Computed values

GaCo5Mn4 (P4/mmm, tetragonal), elements: Co and Mn / r2SCAN meta-GGA / minimum Co/Mn site-exchange energy: -0.54 eV
AlCo3Mn2 (Cmmm, orthorhombic), elements: Co and Mn / r2SCAN meta-GGA / minimum Co/Mn site-exchange energy: 0.15 eV